Computed values

Crystal	Space group	System	Method	Remark	Average Fermi velocity [×10⁵ m/s]
fluorite-type Al2Au	-	r2SCAN structure	GGA-PBEsol	-	12.0
InPt4La	#216	r2SCAN structure	LAK	-	4.16
SnAgLu	#189	r2SCAN structure	r²SCAN	-	4.93
LaLiGe2	#62	r2SCAN structure, axes b < a < c	LAK	-	4.02
CuNi2Ti	#59	r2SCAN structure, axes a < c < b	r²SCAN	-	4.27
PtScSi	#62	r2SCAN structure, axes b < a < c	GGA-PBEsol	-	4.99
Pt2SrAs2	#129	r2SCAN structure	LAK	-	5.59
K2Hg7	P-3m1	r2SCAN structure	r²SCAN	-	7.77
skutterudite Os4LaAs12	-	r2SCAN structure	LAK	-	2.75
AuCa	#63	r2SCAN structure, axes a < c < b	r²SCAN	-	6.79
GaAuLi2	#216	r2SCAN structure	LAK	-	11.6
Ba3Hg10In	Immm	r2SCAN structure, axes a < b < c	r²SCAN	-	5.21
NiAs-type BiRh	-	r2SCAN structure	GGA-PBEsol	the lattice has imaginary phonons at 295 K in one or more functionals	7.21
hexagonal Pd2Ge	#189	r2SCAN structure	r2SCAN with spin–orbit coupling	-	8.24
Rh3Te8	#148	r2SCAN structure	HSE	without dispersion, so weakly bound layers or chains may lie too far apart	4.85
cubic Laves phase Be2Cu	-	r2SCAN structure	r²SCAN	-	9.41
IrMgLa4	#216	r2SCAN structure	r2SCAN with spin–orbit coupling	-	1.73
Pd9Zr5P7	#38	r2SCAN structure, axes a < c < b	GGA-PBEsol	-	2.18
Pb2P3O10	Cm	r2SCAN structure, axes c < a < b	LAK	-	1.88
TiAl3-type Ga3Ta	-	r2SCAN structure	HSE	-	6.24
ReTiSi	#189	r2SCAN structure	r2SCAN with spin–orbit coupling	-	3.61
L21 InZrCu2	-	r2SCAN structure	GGA-PBEsol	-	6.84
LaAg2	Imma	r2SCAN structure, axes a < b < c	r2SCAN with spin–orbit coupling	-	4.57
β-SnLi	-	r2SCAN structure	LAK	-	9.94
BaLiGe2	#62	r2SCAN structure, axes b < a < c	HSE	-	7.39
AgRbF3	#140	r2SCAN structure	r²SCAN	-	4.52
InNi2Ti2	#136	r2SCAN structure	r²SCAN	-	3.04
Ga2Ta3	#127	r2SCAN structure	r²SCAN	-	5.89
β-Bi2Rh	-	r2SCAN structure, axes a < b < c	LAK	without dispersion, so weakly bound layers or chains may lie too far apart	5.24
Cu2BaP4	#70	r2SCAN structure, axes a < b < c	GGA-PBEsol	-	3.88
YCI	#12	r2SCAN structure, axes b < a < c	GGA-PBEsol	without dispersion, so weakly bound layers or chains may lie too far apart	5.58
Pd5Bi2	C2/m	r2SCAN structure, axes b < c < a	r2SCAN with spin–orbit coupling	-	4.86